Calculated properties

Calculations on the (010) surface of W<sub>2</sub>Mo in Fmmm, orthorhombic (4.5 Å film) with LDA yield a density of states within about 0.2 eV of the Fermi level of 0.911 states/eV per atom.

With r²SCAN, we obtain for the (0001) surface of Mn3Sn in P63/mmc (4.3 Å film) a density of states within about 0.2 eV of the Fermi level of 0.787 states/eV per atom, a spin polarisation near the Fermi level of -49.46 % and a largest spin moment on one atom of 3.780 μB.

With LDA, we obtain for TiPdSi<sub>2</sub> in Pmn2<sub>1</sub>, orthorhombic a density of states within about 0.2 eV of the Fermi level of 0.434 states/eV per atom.

With PBE, we obtain for HfTaSi in Amm2, orthorhombic a density of states within about 0.2 eV of the Fermi level of 0.709 states/eV per atom.